{"compound": "TbZnAl", "space_group": "P63/mmc", "method": "r2SCAN", "density [g/cm³]": 6.71, "energy above competing phases [meV/atom]": 10, "states at Fermi level [per eV per atom]": 0.60}
{"compound": "N5Y4Zr", "space_group": "#87", "method": "r2SCAN", "density [g/cm³]": 6.13, "energy above competing phases [meV/atom]": 9, "cohesive energy [eV/atom]": 6.58, "states at Fermi level [per eV per atom]": 0.15}
{"compound": "Ti3Mn2Rh", "space_group": "P4/mmm", "method": "r2SCAN", "density [g/cm³]": 7.22, "energy above competing phases [meV/atom]": 11, "cohesive energy [eV/atom]": 4.73, "states at Fermi level [per eV per atom]": 0.45}
{"compound": "Al5O8Zn", "space_group": "#216", "method": "PBEsol", "density [g/cm³]": 4.05, "energy above competing phases [meV/atom]": 214, "states at Fermi level [per eV per atom]": 0.09}
{"compound": "AlPd", "space_group": "#198", "method": "r2SCAN", "density [g/cm³]": 7.70, "energy above competing phases [meV/atom]": -92, "cohesive energy [eV/atom]": 4.77, "states at Fermi level [per eV per atom]": 0.25, "experiment": "AlPd (rhombohedral, R-3): density = 7.75 g/cm³ (298 K, X-ray density, X-ray diffraction)"}
{"compound": "Ba2Si3O8", "space_group": "P21/c", "method": "r²SCAN+rVV10", "density [g/cm³]": 4.01, "energy above competing phases [meV/atom]": -1, "cohesive energy [eV/atom]": 6.45, "experiment": "density = 3.93 g/cm³"}
{"compound": "mercury(II) hydroxide fluoride", "space_group": "#19", "method": "r2SCAN", "density [g/cm³]": 7.69, "energy above competing phases [meV/atom]": -25, "cohesive energy [eV/atom]": 2.77}
{"compound": "CaFeO6SrTa", "space_group": "#4", "method": "r2SCAN", "density [g/cm³]": 6.31, "energy above competing phases [meV/atom]": 13, "cohesive energy [eV/atom]": 6.28}
{"compound": "Mo2Nb2Ta", "space_group": "#139", "method": "r2SCAN", "density [g/cm³]": 10.97, "energy above competing phases [meV/atom]": -6, "cohesive energy [eV/atom]": 6.56, "states at Fermi level [per eV per atom]": 0.68}
{"compound": "Ba3Sn5", "space_group": "#63", "method": "r2SCAN", "density [g/cm³]": 5.86, "energy above competing phases [meV/atom]": 11, "cohesive energy [eV/atom]": 3.52, "states at Fermi level [per eV per atom]": 0.46}
{"compound": "B3O6Sc", "space_group": "#5", "method": "r²SCAN+rVV10", "density [g/cm³]": 2.56, "energy above competing phases [meV/atom]": 70, "cohesive energy [eV/atom]": 6.92}
{"compound": "antifluorite distrontium silicide", "method": "r2SCAN", "density [g/cm³]": 3.04, "energy above competing phases [meV/atom]": 6, "cohesive energy [eV/atom]": 3.21}
{"compound": "CdMg3S4", "space_group": "#31", "method": "r2SCAN", "density [g/cm³]": 2.79, "energy above competing phases [meV/atom]": 17, "cohesive energy [eV/atom]": 3.70}
{"compound": "lithium trivanadate", "space_group": "#11", "method": "r2SCAN", "density [g/cm³]": 3.55, "energy above competing phases [meV/atom]": -3, "cohesive energy [eV/atom]": 5.70}
{"compound": "Li4S4Ti", "space_group": "#121", "method": "r2SCAN", "density [g/cm³]": 1.83, "energy above competing phases [meV/atom]": 35, "cohesive energy [eV/atom]": 4.04}
{"compound": "C11b tungsten disilicide", "method": "r2SCAN", "density [g/cm³]": 9.90, "energy above competing phases [meV/atom]": -101, "cohesive energy [eV/atom]": 6.08, "states at Fermi level [per eV per atom]": 0.06, "experiment": "density = 9.87 g/cm³ (tetragonal, theoretical density)"}